DFT results

* As dangling bond (backed by three Ga) with added H near the interface of HfO2 on GaAs(110), 0.9 Å into the GaAs from interface 1, its upper (110) face against HfO2: DFT (r2SCAN) (remark: one site in one model; shallow levels aren't counted; a lower structure may be missing) charge state stable throughout the band gap of GaAs 0.00 e
* Ga dangling bond (backed by two As and one O) with added Cl near the interface of Al2O3 on Ga-terminated GaAs(001), in the GaAs layer, 0.5 Å from its lower cation-terminated (001) boundary with Al2O3 (interface 2): hybrid DFT (HSE06) (remark: one site in one model; shallow levels aren't counted; a lower structure may be missing) charge state stable throughout the band gap of GaAs 0.00 e